Calculated properties

Within DFT (PBEsol), rhombohedral Hf2MgC [R3m] is found to have a formation energy from the elements of -0.5 eV atom⁻¹.
Within PET-OMat-S (machine-learned potential), rhombohedral SmNaSe2 [R-3m] is found to have a formation energy from the elements of -1.7 eV atom⁻¹.
Within HSE06 hybrid DFT, tetragonal Co4EuP3 [P4/mmm] is found to have a formation energy from the elements of -0.5 eV atom⁻¹.
Within SevenNet-0 (machine-learned potential), cubic HgBe3Se4 [P-43m] is found to have a formation energy from the elements of -0.6 eV atom⁻¹.
orthorhombic VMo3S8 [Cmcm] was studied in r²SCAN+rVV10, where its formation energy from the elements equals -1.1 eV atom⁻¹.
Within DFT (PBEsol), Fe4S5 [Cmcm] is found to have a formation energy from the elements of -0.4 eV atom⁻¹.
Zr2MnIn [P4/mmm] was studied in r2SCAN meta-GGA, where its formation energy from the elements equals -0.2 eV atom⁻¹.
Within PET-OMat-S (machine-learned potential), Ru3Cu4 [R3m] is found to have a formation energy from the elements of 0.2 eV atom⁻¹.
SrMn3O4 [Cmmm] was studied in r2SCAN meta-GGA, where its formation energy from the elements equals -2.0 eV atom⁻¹.
Within DFT (PBEsol), trigonal W4TiSi3C8 [P3m1] is found to have a formation energy from the elements of 0.3 eV atom⁻¹.
rhombohedral GaMnSbS [R3m] was studied in PET-OMat-S (machine-learned potential) (remark: not the ground state), where its formation energy from the elements equals -0.3 eV atom⁻¹.
Within r²SCAN+SOC, tetragonal InZn2P2 [I4/mmm] is found to have a formation energy from the elements of 0.0 eV atom⁻¹.
trigonal Au7PtPd [P-31m] was studied in MS1 (remark: doubtful: it includes the strain energy of another functional's geometry), where its formation energy from the elements equals 0.0 eV atom⁻¹.
rhombohedral Ru2MnMg [R-3m] was studied in r2SCAN meta-GGA, where its formation energy from the elements equals 0.1 eV atom⁻¹.
rhombohedral FeHf2N [R3m] was studied in MACE-MPA-0 (machine-learned potential), where its formation energy from the elements equals -0.8 eV atom⁻¹.
Within optB86b-vdW, Hf3TaSiGe [Ama2] (remark: doubtful: it includes the strain energy of another functional's geometry) is found to have a formation energy from the elements of -0.6 eV atom⁻¹.
Within MS0, triclinic ordered FeSi4As1.5P2.5 [P1] (42% unlike-species pairs, P1 ordering) (remark: doubtful: it includes the strain energy of another functional's geometry) is found to have a formation energy from the elements of -0.2 eV atom⁻¹.
Within DFT (PBEsol), rhombohedral cadmium zirconate [R-3c] is found to have a formation energy from the elements of -2.5 eV atom⁻¹.
Pb2Si2CGe3 [Cmm2] was studied in DFT-LDA, where its formation energy from the elements equals 0.5 eV atom⁻¹.
LaBiAl2O6 [P4/mmm] was studied in SevenNet-0 (machine-learned potential), where its formation energy from the elements equals -2.7 eV atom⁻¹.
Within SevenNet-0 (machine-learned potential), rhombohedral ordered CdSe0.8Te0.2 [R3m] is found to have a formation energy from the elements of -0.6 eV atom⁻¹.
tetragonal Ni4Al3 [I4/mmm] was studied in r2SCAN meta-GGA, where its formation energy from the elements equals -0.4 eV atom⁻¹.
TaCoCu4 [F-43m] was studied in SCAN+rVV10, where its formation energy from the elements equals 0.1 eV atom⁻¹.
SrCaTiO4 [Cmcm] was studied in DFT (PBEsol), where its formation energy from the elements equals -3.2 eV atom⁻¹.